{"compound": "Bi5 Eu2 In1", "space_group": "I4/mmm", "method": "PET-OMat-S (machine-learned potential)", "remark": "not the ground state", "bulk modulus [GPa]": 44}
{"compound": "Li3PO4", "space_group": "I-42m", "method": "GGA-PBEsol", "elastic constant C33 [GPa]": 109.6, "elastic constant C44 [GPa]": 63.02, "Poisson's ratio (Hill average)": 0.261, "longitudinal speed of sound in a polycrystal [km/s]": 7.399, "transverse speed of sound in a polycrystal [km/s]": 4.208, "elastic Debye temperature [K]": 654.8}
{"compound": "ordered In0.125Al0.875As0.875Sb0.125", "space_group": "Cm", "method": "r²SCAN", "remark": "doubtful", "mean electron effective mass [m_e]": 0.36}
{"compound": "Li2TlGaSe4", "space_group": "C2", "method": "PBEsol+D3", "theoretical band gap [eV]": 1.3}